Calculated properties

1. scandium tantalum nitride Sc<sub>4</sub>TaN<sub>5</sub> (Immm, #71): r2SCAN+DMFT at 600 K, paramagnetic m*/m<sub>DFT</sub> from DMFT 1.04, Sommerfeld coefficient γ per formula unit from DMFT 3.7 mJ/(mol K²), instantaneous local moment from dynamical mean-field theory 1.514 μB, long-time local moment from DMFT 0.09 μB, charge gap of the paramagnetic DMFT solution 0.0 eV
2. lithium nickel nitride Li<sub>5</sub>Ni<sub>3</sub>N<sub>3</sub> (P-62m, #189): r2SCAN+DMFT at 600 K, paramagnetic m*/m<sub>DFT</sub> from DMFT 1.44, Sommerfeld coefficient γ per formula unit from DMFT 10.9 mJ/(mol K²), instantaneous local moment from dynamical mean-field theory 1.059 μB, long-time local moment from DMFT 0.14 μB, charge gap of the paramagnetic DMFT solution 0.0 eV
3. barium cadmium ruthenium oxide Ba<sub>2</sub>CdRuO<sub>6</sub> (C2/m, #12): PBEsol+DMFT at 600 K, paramagnetic m*/m<sub>DFT</sub> from DMFT 2.13, Sommerfeld coefficient γ per formula unit from DMFT 63.0 mJ/(mol K²), instantaneous local moment from dynamical mean-field theory 2.091 μB, long-time local moment from DMFT 1.42 μB, charge gap of the paramagnetic DMFT solution 0.0 eV
4. orthorhombic perovskite NbSrO<sub>3</sub>: PBEsol+DMFT at 600 K, paramagnetic m*/m<sub>DFT</sub> from DMFT 1.27, Sommerfeld coefficient γ per formula unit from DMFT 5.3 mJ/(mol K²), instantaneous local moment from dynamical mean-field theory 1.494 μB, long-time local moment from DMFT 0.20 μB, charge gap of the paramagnetic DMFT solution 0.0 eV
5. lithium vanadium nitride LiV<sub>2</sub>N<sub>3</sub> (C2/m, #12): PBEsol+DMFT at 600 K, paramagnetic m*/m<sub>DFT</sub> from DMFT 1.27, Sommerfeld coefficient γ per formula unit from DMFT 8.4 mJ/(mol K²), instantaneous local moment from dynamical mean-field theory 1.657 μB, long-time local moment from DMFT 0.19 μB, charge gap of the paramagnetic DMFT solution 0.0 eV
6. barium titanium oxide Ba<sub>3</sub>Ti<sub>2</sub>O<sub>6</sub> (I4/mmm, #139): PBEsol+DMFT at 600 K, paramagnetic m*/m<sub>DFT</sub> from DMFT 1.47, Sommerfeld coefficient γ per formula unit from DMFT 17.2 mJ/(mol K²), instantaneous local moment from dynamical mean-field theory 1.303 μB, long-time local moment from DMFT 0.29 μB, charge gap of the paramagnetic DMFT solution 0.0 eV
7. AlTiN2 (R-3m): PBEsol+DMFT at 600 K, paramagnetic m*/m<sub>DFT</sub> from DMFT 1.27, Sommerfeld coefficient γ per formula unit from DMFT 3.8 mJ/(mol K²), instantaneous local moment from dynamical mean-field theory 1.436 μB, long-time local moment from DMFT 0.15 μB, charge gap of the paramagnetic DMFT solution 0.0 eV
8. Sr2NbO4 (I4/mmm): r2SCAN+DMFT at 600 K, paramagnetic m*/m<sub>DFT</sub> from DMFT 1.43, instantaneous local moment from dynamical mean-field theory 1.479 μB, long-time local moment from DMFT 0.36 μB, charge gap of the paramagnetic DMFT solution 0.0 eV
9. magnesium titanium nitride MgTi<sub>5</sub>N<sub>6</sub> (C2/m, #12): r2SCAN+DMFT at 600 K, paramagnetic m*/m<sub>DFT</sub> from DMFT 1.18, Sommerfeld coefficient γ per formula unit from DMFT 11.5 mJ/(mol K²), instantaneous local moment from dynamical mean-field theory 1.398 μB, long-time local moment from DMFT 0.09 μB, charge gap of the paramagnetic DMFT solution 0.0 eV
10. nickel iridium oxide NiIrO<sub>4</sub> (Cmmm, #65): PBEsol+DMFT at 600 K, paramagnetic m*/m<sub>DFT</sub> from DMFT 2.23, Sommerfeld coefficient γ per formula unit from DMFT 33.3 mJ/(mol K²), instantaneous local moment from dynamical mean-field theory 1.535 μB, long-time local moment from DMFT 1.00 μB, charge gap of the paramagnetic DMFT solution 0.0 eV
11. tantalum nitride Ta<sub>4</sub>N<sub>5</sub> (I4/m, #87): r2SCAN+DMFT at 600 K, paramagnetic m*/m<sub>DFT</sub> from DMFT 1.05, Sommerfeld coefficient γ per formula unit from DMFT 3.2 mJ/(mol K²), instantaneous local moment from dynamical mean-field theory 1.512 μB, long-time local moment from DMFT 0.02 μB, charge gap of the paramagnetic DMFT solution 0.0 eV
12. SrNiO3 (Pm-3m): r2SCAN+DMFT at 600 K, paramagnetic m*/m<sub>DFT</sub> from DMFT 1.07, Sommerfeld coefficient γ per formula unit from DMFT 1.0 mJ/(mol K²), instantaneous local moment from dynamical mean-field theory 1.186 μB, long-time local moment from DMFT 0.00 μB, charge gap of the paramagnetic DMFT solution 0.0 eV